Simulation summary

Q: What does HSE06 hybrid DFT give for monoclinic Zn₂PbRbCsS₄ (Cm, No. 8) (remark: doubtful: it includes the strain energy of another functional's geometry)?
A: The ΔE_mix vs. C2/m Cs₂PbZn₂S₄ and C2/m Rb₂PbZn₂S₄ is 1.904 meV atom⁻¹.